Computed values

* MoF2_ads on molybdenum (110): rev-vdW-DF2 d_min(Mo_ads-Mo_surf) 2.46 Å, shortest F–Mo bond length between adsorbate and surface 2.21 Å, Mo–F bond length in the adsorbate 2.00 Å
* MoOCl4 adsorbed on the clean β-Mo2N(001) surface, molecularly adsorbed at 0.69 per nm²: r2SCAN+rVV10 (remark: the surface is metastable, as it has a lower form) shortest bond from adsorbed Mo to substrate Mo 2.91 Å, shortest bond from adsorbate Cl to surface Mo 2.42 Å, shortest bond from adsorbate O to surface Mo 2.01 Å, largest adsorption-induced change in Mo-Cl bond length 0.310 Å, largest adsorption-induced change in Mo-O bond length 0.143 Å